Simulation summary

* La3Pd3Ge (Imm2): DFT (r2SCAN) product of resistivity and electron mean free path along the least favourable axis 39.7 ×10⁻¹⁶ Ω m²
* LaPd2Au3 (P6/mmm): DFT (r2SCAN) product of resistivity and electron mean free path along the least favourable axis 29.9 ×10⁻¹⁶ Ω m²
* Sc4Au5In (P4/mmm): DFT (r2SCAN) product of resistivity and electron mean free path along the least favourable axis 15.7 ×10⁻¹⁶ Ω m²
* Y3HfAs4 (Cmmm): DFT (r2SCAN) product of resistivity and electron mean free path along the least favourable axis 25.8 ×10⁻¹⁶ Ω m²
* Ti3PdAl2 (Cmmm): DFT (r2SCAN) product of resistivity and electron mean free path along the least favourable axis 28.4 ×10⁻¹⁶ Ω m²
* Tl4Se2S (Cmcm): r2SCAN+rVV10 product of resistivity and electron mean free path along the least favourable axis 795 ×10⁻¹⁶ Ω m²
* CaAu8Zn2 (C2/m): DFT (r2SCAN) product of resistivity and electron mean free path along the least favourable axis 22.4 ×10⁻¹⁶ Ω m²
* Nb6CP2 (P21/c): DFT (r2SCAN) product of resistivity and electron mean free path along the least favourable axis 28.2 ×10⁻¹⁶ Ω m²
* HfZrFeGe2 (C2/m): DFT (r2SCAN) product of resistivity and electron mean free path along the least favourable axis 39.0 ×10⁻¹⁶ Ω m²
* Hf4NiRu3 (Pmmm): DFT (r2SCAN) product of resistivity and electron mean free path along the least favourable axis 37.3 ×10⁻¹⁶ Ω m²
* Zr3Co8Al (P3m1): DFT (r2SCAN) product of resistivity and electron mean free path along the least favourable axis 62.4 ×10⁻¹⁶ Ω m²
* YbPuRu2 (R-3m): DFT (r2SCAN) product of resistivity and electron mean free path along the least favourable axis 15.3 ×10⁻¹⁶ Ω m², transport spin polarization -30 %
* HfMo2Al2 (P4/mbm): DFT (r2SCAN) product of resistivity and electron mean free path along the least favourable axis 41.6 ×10⁻¹⁶ Ω m²
* YSc5Zn6 (Immm): DFT (r2SCAN) product of resistivity and electron mean free path along the least favourable axis 16.4 ×10⁻¹⁶ Ω m²
* Sc3CoGa5 (P-62m): DFT (r2SCAN) product of resistivity and electron mean free path along the least favourable axis 23.3 ×10⁻¹⁶ Ω m²
* AgAu2 (Immm): DFT (r2SCAN) product of resistivity and electron mean free path along the least favourable axis 10.6 ×10⁻¹⁶ Ω m²